DFT results

| Crystal | Case | Theory | Remark | Stable charge across the gap of Si0.75Ge0.25 [e] |
|---|---|---|---|---|
| SiO$_{2}$ on strained Si$_{0.75}$Ge$_{0.25}$(110), lattice-matched in-plane to Si | Si dangling bond (backed by three Si, a centre of the Pb family) with added Cl near the interface, Si$_{0.75}$Ge$_{0.25}$ side of interface 1, d = 1.0 Å | HSE | one site in one model; shallow levels aren't counted; a lower structure may be missing | 0.00 |